When PdC₁₀N₂H₁₀Cl₂ (P1̄, no. 2) is calculated with r²SCAN+rVV10 shifted to the HSE06 gap, the onset of direct absorption at 1 per μm is 4.15 eV, the calculated onset above band gap is 0.06 eV, the onset of direct absorption at 10 per μm is 4.69 eV, the direct absorption at 589 nm is 0.00 per μm and the efficiency of an ideal solar cell 0.5 μm thick by direct absorption is 0.0 %.
We ran r²SCAN+U shifted to the HSE06 gap on BaTm2NiO5 (Immm) (remark: 4f levels left out) and found that its onset of direct absorption at 1 per μm is 4.63 eV, its calculated onset above band gap is 0.94 eV, its onset of direct absorption at 10 per μm is 5.07 eV, its direct absorption at 589 nm is 0.00 per μm and its efficiency of an ideal solar cell 0.5 μm thick by direct absorption is 0.0 %.
When Na₅TiCl₈ (Cmmm, no. 65) is calculated with r²SCAN+U+rVV10 shifted to the HSE06 gap, the onset of direct absorption at 1 per μm is 4.63 eV, the calculated onset above band gap is 1.78 eV, the onset of direct absorption at 10 per μm is 4.73 eV, the direct absorption at 589 nm is 0.00 per μm and the efficiency of an ideal solar cell 0.5 μm thick by direct absorption is 0.0 %.
When KCaYCl₆ (P3̄1c, no. 163) is calculated with r²SCAN+rVV10 shifted to the HSE06 gap, the onset of direct absorption at 1 per μm is 6.80 eV, the calculated onset above band gap is 0.08 eV, the onset of direct absorption at 10 per μm is 6.90 eV, the direct absorption at 589 nm is 0.00 per μm and the efficiency of an ideal solar cell 0.5 μm thick by direct absorption is 0.0 %.